DFT results

hexagonal CdSe, +2% [0001] uniaxial strain; SCAN; strain-induced change in total energy 1.465 meV/atom; σ$_{uniaxial}$ (tensile > 0) 1.089 GPa
La$_{2}$Zr$_{2}$O$_{7}$ (Fd-3m, No. 227), +4.5% strain along the [001] axis, no transverse cell relaxation; PET-MAD-S 1.6 (machine-learned potential); strain-induced change in total energy 22.58 meV/atom; σ$_{uniaxial}$ (tensile > 0) 10.87 GPa
GaAlO$_{3}$ (R3, No. 146), +3% biaxial strain parallel to (0001); PET-OMat-S (machine-learned potential); strain-induced change in total energy 24.16 meV/atom; average in-plane stress (σ$_{xx}$ + σ$_{yy}$)/2 (tensile > 0) 12.49 GPa
ordered Ta$_{0.5}$Nb$_{0.5}$Sb (Imm2, No. 44), +0.8% biaxial strain parallel to (100); DFT (PBEsol); strain-induced change in total energy 0.869 meV/atom; average in-plane stress (σ$_{xx}$ + σ$_{yy}$)/2 (tensile > 0) 1.030 GPa
In3Al2As2Sb3 (Imm2), -3% uniaxial strain along [001]; DFT (PBE); strain-induced change in total energy 3.817 meV/atom; σ$_{uniaxial}$ (tensile > 0) -1.267 GPa
Hf$_{2}$NbO$_{6}$ (P-3m1, No. 164), -3.6% [0001] uniaxial strain; DFT (PBE); strain-induced change in total energy 7.447 meV/atom; σ$_{uniaxial}$ (tensile > 0) -5.814 GPa
BiSb (R3m, No. 160), +4.5% strain along the [0001] axis, no transverse cell relaxation; MACE-MPA-0 (machine-learned potential) (remark: doubtful: it relaxed to a cell whose proportions differ from the given one's by over 8%); strain-induced change in total energy 6.690 meV/atom; σ$_{uniaxial}$ (tensile > 0) 1.306 GPa
Ga$_{3}$AlN$_{3}$P (P3m1, No. 156), ε$_{biax}$ = +1.5% in the (0001) plane, all other strains zero; PET-MAD-S 1.6 (machine-learned potential); strain-induced change in total energy 5.727 meV/atom; average in-plane stress (σ$_{xx}$ + σ$_{yy}$)/2 (tensile > 0) 4.511 GPa
LiAgCl$_{2}$ (R-3m, No. 166), -0.8% [1-100] uniaxial strain; SevenNet-l3i5 (machine-learned potential); strain-induced change in total energy 0.118 meV/atom; σ$_{uniaxial}$ (tensile > 0) -0.239 GPa
CsMnCl3 (R-3m), -1.5% uniaxial strain along [1-100]; PET-OMat-S (machine-learned potential) (remark: not the ground state); strain-induced change in total energy 0.555 meV/atom; σ$_{uniaxial}$ (tensile > 0) -0.413 GPa
Ta$_{2}$Nb$_{4}$AsP$_{5}$ (Cm, No. 8), -2% [010] uniaxial strain; PET-MAD-S 1.6 (machine-learned potential); strain-induced change in total energy 4.592 meV/atom; σ$_{uniaxial}$ (tensile > 0) -4.561 GPa
ordered PbS$_{0.5}$Se$_{0.5}$ (R-3m, No. 166), +1.5% biaxial strain parallel to (0001); TPSS; strain-induced change in total energy 2.779 meV/atom; average in-plane stress (σ$_{xx}$ + σ$_{yy}$)/2 (tensile > 0) 1.053 GPa
LaAlH$_{6}$ (R-3m, No. 166), +1% biaxial strain parallel to (0001); DFT (PBE); strain-induced change in total energy 0.869 meV/atom; average in-plane stress (σ$_{xx}$ + σ$_{yy}$)/2 (tensile > 0) 1.387 GPa
ZnO, -0.75% [11-20] uniaxial strain; PBE+D3; strain-induced change in total energy 0.169 meV/atom; σ$_{uniaxial}$ (tensile > 0) -0.612 GPa
Zn$_{2}$InAl$_{3}$O$_{8}$ (Cm, No. 8), +2% strain along the [100] axis, no transverse cell relaxation; DFT (PBE); strain-induced change in total energy 3.694 meV/atom; σ$_{uniaxial}$ (tensile > 0) 5.782 GPa
TiSiC$_{2}$ (P6$_{3}$mc, No. 186), +3% biaxial strain parallel to (0001); DFT (PBEsol); strain-induced change in total energy 24.02 meV/atom; average in-plane stress (σ$_{xx}$ + σ$_{yy}$)/2 (tensile > 0) 10.75 GPa